Calculated properties

1. potassium gallium telluride (KGaTe2) (space group I-42d): r2SCAN+SOC energy of formation -0.81 eV per atom
2. Ti2GaAl intermetallic (space group Fm-3m), in the unit cell of Sc2GaAl: LDA density of states within about 0.2 eV of the Fermi level 1.584 states/eV per atom, mean Fermi velocity 2.275 10⁵ m/s, largest spin moment on one atom 0.000 μB
3. Cu2STe3Y2 (space group Cm): PET-MAD-S 1.6 (machine-learned potential) shear modulus (Hill average) 29.70 GPa, Young's modulus (Hill average) 75.85 GPa, highest zone-centre vibration of the computed cell 284.7 cm⁻¹, energy of mixing from YCuS2 and YCuTe2 in the P3m1 structure 44.99 meV/atom, Poisson's ratio (Hill average) 0.277, longitudinal speed of sound in a polycrystal 4.069 km/s
4. WMoRu4Ag2 intermetallic (space group Amm2): LDA density of states within about 0.2 eV of the Fermi level 1.006 states/eV per atom
5. K6AgAuO2 (space group P-6m2): r2SCAN50 computed band gap 4.09 eV
6. Sr3As2 (space group P-3m1): r2SCAN (remark: doubtful: it relaxed to a cell whose proportions differ from the given one's by over 8%) lowest optical phonon at the zone centre (negative if imaginary) 86.13 cm⁻¹
7. YAg2Zn2 intermetallic (space group I4/mmm), (110) biaxial strain, ε = +2.4%: PBEsol (remark: without LO-TO splitting) top optical phonon 221 cm⁻¹
8. vanadium molybdenum oxide (V2MoO8) (space group Cmm2), (001) biaxial strain, ε = -2%: HSE06 computed band gap 2.47 eV